First-principles data

| Compound | Space group | Method | Result |
|---|---|---|---|
| orthorhombic DyNiO3 | - | r2SCAN+U | 5d-projected electron count per Dy site in the occupied bands 1.2; barycentre of the filled part of the Dy 5d band referenced to the Fermi energy -3.61 eV; 3d-projected electron count per Ni site in the occupied bands 8.1; barycentre of the filled part of the Ni 3d band referenced to the Fermi energy -3.78 eV; 2p-projected electron count per O site in the occupied bands 5.0; barycentre of the filled part of the O 2p band referenced to the Fermi energy -3.06 eV |
| C16H20Mo6N6NiO22 | #2 | r2SCAN+rVV10 | 3d-projected electron count per Ni site in the occupied bands 8.2; occupied Ni 3d band centre relative to the VBM -1.27 eV; 4d-projected electron count per Mo site in the occupied bands 3.4; occupied Mo 4d band centre relative to the VBM -4.68 eV; 2p-projected electron count per C site in the occupied bands 2.7; occupied C 2p band centre relative to the VBM -5.06 eV |